DFT results

Formula & System & Functional & Remark & Result \\
\hline
interstitial oxygen close to the interface of SiO2 with the (11-20) face of 4H-SiC & 1.1 Å into the 4H-SiC from interface 2, bonded to 2 Si at charge 0, bonded to 2 Si at charge -2, Fermi level at the VBM of 4H-SiC, against O2 molecules & r2SCAN & one site in one model; its rebonding leaves an atom further out short of a bond; its depth differs with its charge; not checked against measurements & formation energy (q = -1) 1.55 eV \\
one H2 molecule on free-standing monolayer 1H-WS2 with a vacancy of one W and three of its S neighbours (cut from the upper face) & in a dissociated chemisorbed configuration & r²SCAN+rVV10 & the defect has reconstructed, with an atom moved to another site; one such state, which may not be the lowest & calculated band gap at Γ for a periodic sheet of 77 atoms 0.60 eV \\